DFT (r2SCAN) predicts that the (10-17) surface of Ag6Au7 (R-3m) has a work function Φ of 4.64 eV. r2SCAN+rVV10 predicts that ZnZr(110) (#221) has a work function Φ of 4.16 eV. r2SCAN+rVV10 predicts that ZnNbTi2(110) (#225) has a work function Φ of 4.32 eV. DFT (r2SCAN) predicts that V3P(110) (#86) has a work function Φ of 3.61 eV. r2SCAN+rVV10 gives the (151) surface of La3Co2TlSn6 (Cmmm) a work function Φ of 3.78 eV. r2SCAN+rVV10 gives Sc2SiSe(100) (#141) a work function Φ of 4.18 eV. DFT (PBEsol) predicts that Sn2AlZr5(411) (#140) has a work function Φ of 3.91 eV. DFT (r2SCAN) predicts that VTi5C3(10-1) (#12) has a work function Φ of 3.48 eV. DFT (r2SCAN) predicts that AlMoSi(2-1-11) (#153) has a work function Φ of 4.50 eV. DFT (r2SCAN) gives RhBa3O5(001) (#71) a work function Φ of 0.94 eV. DFT (r2SCAN) gives InTiNi2(110) (#225) (spin-restricted) a work function Φ of 4.40 eV. r2SCAN+rVV10 gives GaIn2Na(211) (#123) a work function Φ of 3.25 eV.